We ran DFT-r2SCAN on Ti3Co20B6 in Fm-3m and found that its minimum anti-site pair energy is 0.73 eV.
We ran DFT-r2SCAN on orthorhombic HfMoSi in Pnma, #62 and found that its minimum anti-site pair energy is 1.50 eV.
We ran DFT-r2SCAN on hexagonal Zr6NiGa2 in P-62m, #189 and found that its minimum anti-site pair energy is 0.95 eV.
We ran DFT-HSE06 on triclinic InVO4 in P-1, #2 (elements: metals) and found that its minimum anti-site pair energy is 3.12 eV.
We ran r2SCAN+rVV10 on orthorhombic Sc3AsSe2 in Immm, #71 and found that its minimum anti-site pair energy is 9.72 eV.
We ran DFT-r2SCAN on tetragonal NiRh3 in I4/mmm, #139 and found that its minimum anti-site pair energy is 0.24 eV.
When NbSi in Cmcm is calculated with DFT-r2SCAN, the minimum anti-site pair energy is 4.29 eV.
When RbCaAs in P4/nmm is calculated with DFT-r2SCAN, the minimum anti-site pair energy is 2.53 eV.
When Ga8AsP7 in F-43m is calculated with DFT-HSE06, the minimum anti-site pair energy is 3.18 eV.
We ran DFT-HSE06 on HfTaN3 in Pnma and found that its minimum anti-site pair energy is 0.65 eV.
When AgCd2AlTe4 in I-42m is calculated with r2SCAN+rVV10, the minimum anti-site pair energy is 0.24 eV.
When YMnGe in Pnma is calculated with DFT-r2SCAN, the minimum anti-site pair energy is 2.29 eV.
When AgZnInTe3 in C2221 (elements: metals) is calculated with DFT-r2SCAN, the minimum anti-site pair energy is 0.13 eV.
When orthorhombic K3AuTe in Cmcm, #63 is calculated with DFT-r2SCAN, the minimum anti-site pair energy is 0.48 eV.
When trigonal SmCuS2 in P3m1, #156 is calculated with DFT-HSE06, the minimum anti-site pair energy is 1.08 eV.
When rhombohedral Ag3SnTe3 in R-3, #148 is calculated with DFT-r2SCAN (remark: another defect is cheaper), the minimum anti-site pair energy is 0.55 eV.
When hexagonal Zr2TlN in P63/mmc, #194 is calculated with DFT-r2SCAN, the minimum anti-site pair energy is 4.08 eV.
We ran DFT-r2SCAN on monoclinic Ca3Al2As4 in C2/c, #15 and found that its minimum anti-site pair energy is 2.78 eV.
When monoclinic Cu2HgSnSe3S in Cm, #8 is calculated with r2SCAN+rVV10, the minimum anti-site pair energy is 0.16 eV.
When tetragonal Li2BaGeS4 in I-42m, #121 is calculated with DFT-r2SCAN, the minimum anti-site pair energy is 1.83 eV.
We ran DFT-r2SCAN on cubic NiSi2 in Fm-3m, #225 and found that its minimum anti-site pair energy is 1.89 eV.
We ran DFT-r2SCAN on NbGe in Immm and found that its minimum anti-site pair energy is 4.03 eV.
When hexagonal LaMgPd in P-62m, #189 is calculated with DFT-r2SCAN, the minimum anti-site pair energy is 1.05 eV.
When hexagonal ScMnSi in P-62m, #189 is calculated with DFT-r2SCAN, the minimum anti-site pair energy is 1.75 eV.